a-HfO2 (6.7 OH/nm²), reaction O-H* + HfCpCl3 → O-HfCl3* + CpH (HfCpCl3 = trichloro(cyclopentadienyl)hafnium), 1.19 nm² cell by optB88-vdW//r2SCAN+rVV10 (remark: not checked against measurements; one patch of a glass that a learned potential made) -> reaction energy (from the separated reactants to the adsorbed products) -1.71 eV, reaction energy (from the separated reactants to the separated products) -1.41 eV, desorption energy of the gaseous product 0.30 eV
gas-phase abstraction from SiF4 by SiH3 to form SiF3 and SiH3F by ωB97X-D3(BJ) -> Si-F distance (new bond in the second product) 1.61 Å, Si-F Mayer bond order (new bond in the second product) 1.06, Hirshfeld charge on the Si in the second product 0.43 e
CHCHCHCHC(ads) → CCHCHCHC(ads) + H(ads) on the Ru(10-15) surface by RPBE//rev-vdW-DF2 (remark: not checked against measurements) -> reaction energy (each species adsorbed separately) -0.76 eV
aqueous Si–O hydrolysis (cluster: Si(OH)F2-OSiH3, model for: SiO2, reagent: H2O, assisting species: H2SO4), 3 further explicit waters, etchant at 1 mol/L, its parts already together, associative path by LC-ωPBE-D3(BJ)/SMD//B3LYP-D4 (remark: this method missed its lab check) -> Gibbs energy barrier at 25 °C (largest rise from the reactants or any minimum reached first) 56.5 kJ/mol, log10 of the Eyring rate per bond in s⁻¹ (25 °C, 1 mol/L of preassociated etchant) 2.9
In2O3 in the amorphous state, In atom (bonded to 5 O at 2.12 to 2.23 Å), defect-free, quenched sample 2 by r2SCAN with semicore states (remark: such values missed their lab check, which had only other elements; a learned potential made the glass; the sign means little, as η is near 1) -> quadrupole coupling C_Q of ¹¹⁵In 154 MHz
In-Ga-Zn oxide (amorphous, 3:1:2 metal atomic ratio), O atom (neighbours Ga at 1.84 Å (which has 4 O), Zn at 1.94 Å (5 O), In at 2.33 Å (5 O), In at 2.36 Å (6 O)), defect-free, quenched sample 2, 1 eV broadening, energy scale calibrated to ZnO's measured peak by r2SCAN with a full core hole (remark: such values missed their lab check; a learned potential made the glass) -> onset of the O K-edge absorption (where the cross-section reaches 0.25 Mb) 532.11 eV, centroid of the O K-edge absorption (over 528 to 548 eV) 538.60 eV, peak energy of the O K-edge absorption (1st of 4 peaks) 533.8 eV, peak energy of the O K-edge absorption (2nd of 4 peaks) 535.4 eV, peak energy of the O K-edge absorption (3rd of 4 peaks) 538.8 eV, peak energy of the O K-edge absorption (4th of 4 peaks) 547.2 eV
Si0.5Ge0.5(100)(2×1) with one Cl per dimer atom, etch step (*Si)2GeCl2 + Cl(g) → (*Si)GeCl3 + *Si• (Cl• breaking the Ge-Si back bond, from the Ge side; once the site has reacted with 1 Cl2), at a site where one Ge atom starts bonded to Cl at 2.14, Cl at 2.24, Si at 2.37, Si at 2.46 Å, 1.22 nm² cell by r2SCAN+rVV10 (remark: includes the strain of a crowded layer; its electronic state is in doubt; one random arrangement of the alloy; the etchant has already bound at the start; the saddle may be that of another motion; without the halogen atom's spin-orbit coupling) -> zero-point correction to the transition-state energy (relative to the separated reactants) 0.00 eV
alpha-aluminium oxide (R-3c, rhombohedral), Ir_i center, net spin 0 μB at charge +3 and 1 μB at charge +2, in a metastable form at charge +3 by HISS + one-dimensional multiphonon theory with HSE06 coupling (remark: the same atoms are lower as another defect; the carrier changes its orbital on the way; from an extrapolated curve; other routes probably dominate; such values missed their lab check badly, and real capture can be far faster) -> direct multiphonon capture cross-section at 300 K (electron capture at charge +3) 9.6e-19 cm²
gaseous SnCl2(OMe2), name: dichloro(dimethyl ether)tin by binary-encounter-Bethe (BEB) theory on Hartree-Fock orbitals with an ωB97M-V threshold (remark: not checked against measurements) -> peak total electron-impact ionization cross section 17.1 Å², electron energy at the peak of the ionization cross section 70 eV
the reaction CH3C(O)CH2O* → CH3C(CH2)O* + O* on Cu(111) by rev-vdW-DF2 -> C-O distance in the transition state (breaking bond) 1.98 Å, magnitude of the transition state's imaginary frequency (rigid slab) 372 cm-1, net Bader charge on the adsorbate in the transition state -1.07 e, zero-point correction to the forward barrier -0.07 eV
amorphous InGaZnO4, O atom (bonded to 1 In, 1 Ga and 2 Zn; 2.87 Å from the defect) at interstitial H (charge -1; as H on metal; nearest metals In at 1.8 Å, In at 2.0 Å, Ga at 2.7 Å, Zn at 2.7 Å and Zn at 3.0 Å) by LAK on r2SCAN geometries (remark: such values missed their lab check; a learned potential made the glass; usually not the lowest form at this charge; includes a lasting rearrangement of the glass) -> quadrupole coupling C_Q of ¹⁷O 2.72 MHz
a-SiO2 (4.1 OH/nm²), reaction WF6 → WF5* + F* at a full inhibitor layer of acetic acid (bound by AcOH + OH* → C2H3O2* + H2O; 3.4 per nm²), less one molecule per cell,, 1.45 nm² cell by rev-vdW-DF2//r2SCAN+rVV10 (remark: not checked against measurements; one patch of a glass that a learned potential made; the slab has a lower form) -> transition-state energy (relative to the separated reactants) 1.03 eV, activation barrier (from the adsorbed state) 1.28 eV, shift of the transition-state energy by the inhibitor (inhibited less uninhibited surface, each at its best site) 0.49 eV, reaction energy (from the separated reactants to the adsorbed products) 0.02 eV
InSb (indium(III) antimonide) (F-43m, cubic), Sb_In at the ISF on the (111) plane, charge 0 by r2SCAN (VASP) -> relaxation volume (far from the fault) 14.8 Å³
gas-phase dissociative ionization e⁻ + SnH2(OMe) → SnH2 + OCH3⁺ (rearranged) + 2 e⁻ by CCSD(T)//ωB97X-D3(BJ) (remark: not checked against measurements) -> thermochemical threshold energy at 0 K 9.35 eV
rutile SnO2 (P42/mnm), F on O's site, charge +1, no free-carrier scattering, 1e20 defects/cm³, averaged over directions by HSE06 (partly with r2SCAN force constants) + T-matrix and Boltzmann transport (remark: the same calculation in r2SCAN missed its lab check on dopants that give free carriers; the defect's scattering is probably a little low) -> reduction of the lattice thermal conductivity at 300 K 8.9 %, added thermal resistivity at 300 K 2.1 m K/kW
cubic boron arsenide, P_As center, with the pure elements as reservoirs by hybrid DFT (HSE06) (remark: not checked against measurements) -> formation energy with Fermi level in mid gap -0.63 eV, most stable charge with Fermi level in mid gap 0.00 e, formation energy with Fermi level at valence band top (charge 0) -0.63 eV